r2SCAN gives ScHfAg2Sn2 in P3m1, #156 a wavelength (dip in reflectance) of 410 nm and a reflectance (dip in reflectance) of 46 %.
r2SCAN predicts that Y2Zn3Ge in Fmmm, #69 has a wavelength (dip in reflectance) of 510 nm and a reflectance (dip in reflectance) of 41 %.
r2SCAN gives Mg4Au2Zn in R-3m, #166 a wavelength (dip in reflectance) of 620 nm and a reflectance (dip in reflectance) of 70 %.
r2SCAN gives Mg2SbN in P63/mmc a wavelength (dip in reflectance) of 680 nm and a reflectance (dip in reflectance) of 36 %.
r2SCAN predicts that Ti2Ni2PdPtAl2 in P-4m2, #115 has a wavelength (dip in reflectance) of 650 nm and a reflectance (dip in reflectance) of 42 %.
r2SCAN gives Hf2C in P-3m1, #164 a wavelength (dip in reflectance) of 510 nm and a reflectance (dip in reflectance) of 28 %.
r2SCAN+rVV10 predicts that K4Ag3Cl10 in I4/mmm, #139 has a wavelength (dip in reflectance) of 410 nm and a reflectance (dip in reflectance) of 1 %.
r2SCAN predicts that MoPd in Pmma, #51 has a wavelength (dip in reflectance) of 460 nm and a reflectance (dip in reflectance) of 59 %.